Simulation summary

optB88-vdW//rev-vdW-DF2 run on F adatom on Si-terminated NbSi2(10-12) (remark: the same calculation in rev-vdW-DF2 missed its lab check) finished: E_ad (negative = bound) = -5.13 eV, formation energy referenced to gas-phase HF and H2 = -1.34 eV
rev-vdW-DF2 run on C2H2/Rh(111) (remark: this method missed its lab check) finished: E_ad (negative = bound) = -2.86 eV, formation energy referenced to gas-phase CH4 and H2 = 1.65 eV
RPA@PBEsol//r²SCAN+rVV10 run on MoF6 adsorbed on the clean α-Al2O3(0001) surface, not dissociated, surface concentration 0.73E14 cm-2 (remark: not checked against measurements; partly dissociated, with a bond stretched by over 18%; at best metastable, as a reacted form is lower in r2SCAN+rVV10; a bond of the surface opens) finished: energy of adsorption, negative when adsorption is favorable = -2.05 eV
rev-vdW-DF2 run on Si(OEt)4 adsorbed on bare cubic TaN(100), distorted, not dissociated, surface concentration 0.65E14 cm-2 (remark: the same calculation in r2SCAN+rVV10 missed its lab check; the thin slab distorts; the surface is metastable, as it has a lower form) finished: energy of adsorption, negative when adsorption is favorable = -2.97 eV
ωB97M-V//r²SCAN+rVV10 run on atomic H adsorbed on α-cristobalite SiO2(101) with 4.9 Si-CH3 per nm², adsorbate loading of 0.61 per nm² (remark: not checked against measurements; at best metastable, as a reacted form is lower in r2SCAN+rVV10) finished: energy of adsorption, negative when adsorption is favorable = 0.04 eV, adsorption energy using one-half the total energy of free H2 as the zero = 2.40 eV
RPBE//rev-vdW-DF2 run on iodine adatom on the Si-terminated (111) facet of C54-type TiSi2 already carrying 15.4 adsorbed Si atoms per nm², slab cell with a surface area of 1.36 nm² (remark: the same calculation in rev-vdW-DF2 missed its lab check on clean surfaces; the surface itself rearranges; the layer rearranges into a lower form than its reference; the layer is metastable) finished: E_ad (negative = bound) = -2.40 eV, adsorption energy penalty vs. the clean surface (positive = weaker binding) = -0.43 eV
HSE06-D3//r²SCAN+rVV10 run on O2 adsorbed on hydroxylated monoclinic ZrO2(-111), with 4.5 bridging OH per nm², coverage 0.75 per nm², intact (remark: not checked against measurements) finished: energy of adsorption, negative when adsorption is favorable = -0.17 eV
ωB97M-V//r²SCAN+rVV10 run on CF2 on clean β-Ga2O3(010), not dissociated, surface concentration 0.73E14 cm-2 (remark: not checked against measurements; the surface is metastable, as it has a lower form; at best metastable, as a reacted form is lower in r2SCAN+rVV10; a bond of the surface opens) finished: energy of adsorption, negative when adsorption is favorable = -2.47 eV